First-principles data

ZnIn₂S₂Se₂ [P1, no. 1], P = 4 GPa by PBEsol → frequency of the lowest Γ-point optical mode (negative values denote imaginary frequencies) 70.01 cm^-1
SiO₂ [Pna2₁, no. 33] by PBEsol → frequency of the lowest Γ-point optical mode (negative values denote imaginary frequencies) 95.25 cm^-1
MoV₂S₄Se₂ [P3̄m1, no. 164] by rVV10 → density of states N(E) averaged over approximately E_F ± 0.2 eV 0.512 states/eV per atom, spin polarization ratio near the Fermi energy -9.35 %, Voigt–Reuss–Hill shear modulus 28.69 GPa, E_Hill 70.71 GPa, elastic constant C11 136.1 GPa, elastic constant C12 13.49 GPa
Mo2CuRh [P4/mmm] by BEEF-vdW → formation enthalpy 0.09 eV per atom
TeSe2 [C2], -0.8% uniaxial strain along [010] by optPBE-vdW (remark: doubtful: it relaxed to a cell whose proportions differ from the given one's by over 8%) → volume per atom 29.8 Å³/atom
Sc₃CoAl₃Ge₂ [P6̄2m, no. 189] by TM → volume per atom 16.5 Å³/atom
Mo₂IrAl₉ [P312, no. 149] by r2SCAN → calculated density 5.817 g/cm³, average nearest-neighbor distance ⟨d_NN⟩ 2.696 angstrom, length of lattice vector a 4.849 angstrom, length of lattice vector c 8.789 angstrom, mean Ir-site bond distance (CN = 12) 2.732 angstrom
SrNi₂F₆ [P3̄1m, no. 162] by PBEsol → formation enthalpy -2.40 eV per atom
LiZrRuP [F-43m] by SevenNet-0+D3(BJ) (machine-learned potential) (remark: without LO-TO splitting) → highest phonon wavenumber at q = 0 (without LO–TO splitting) 391 cm^-1
Ca₃Se₂Te [P3̄m1, no. 164] by PBEsol (remark: without LO-TO splitting) → highest phonon wavenumber at q = 0 (without LO–TO splitting) 245 cm^-1
MgHfNiZn [F4̄3m, no. 216] by PBEsol → incompressibility 117 GPa
SrRh₂As₂ [I4/mmm, no. 139], +1.2% uniaxial strain parallel to [001] by PBEsol → volume per atom 19.4 Å³/atom
Sc2Se2Te [Immm], +1.5% biaxial strain in the (100) plane by AM05 → volume per atom 26.8 Å³/atom
ordered Mg₀.₂₅Cd₀.₇₅S [R3m, no. 160], -3% (101̄0) biaxial strain by HSE06 → volume per atom 24.1 Å³/atom
Tm₂In [P6₃/mmc, no. 194] by LDA → net magnetization 0.89 μB per atom
TiPt₂S₂Se₄ [P3m1, no. 156] by optB88-vdW → density of states N(E) averaged over approximately E_F ± 0.2 eV 0.258 states/eV per atom